DFT results

| Formula | Symmetry | Method | Energy of mixing from K2NaLiTe2 and Rb2NaLiTe2 in the P-4m2 structure [meV/atom] |
|---|---|---|---|
| LiNaKRbTe$_{2}$ | Pmm2, no. 25 | DFT-HSE06 | 3.039 |